DFT results

Compound, Space group, Functional, Remark, Migration barrier for O by vacancies in all three directions [eV]
CaLaCrVO6, No. 7, "r2SCAN+U (on a learned potential's structures, which DFT didn't relax again where its forces were small, with any size correction from that potential's own relaxations)", here with no correction for the supercell's size, 0.97
ilmenite-type CuVO3, No. 148, "r2SCAN (on a learned potential's structures, which DFT didn't relax again where its forces were small, with any size correction from that potential's own relaxations)", -, 1.47